LDA on PBEsol geometries predicts that a random distribution of Cr on the Ti sublattice of TiSi2 (space group Fddd, no. 70) (11.9 per 100 lattice sites, or 36% of the Ti sites, begun with parallel moments) has a density of states at the Fermi level of 0.45 states/(eV atom).